| Compound | Symmetry | Method | Energy of formation [eV per atom] |
|---|---|---|---|
| lanthanum gold germanide LaAu2Ge2 | I4/mmm | B3LYP | -0.58 |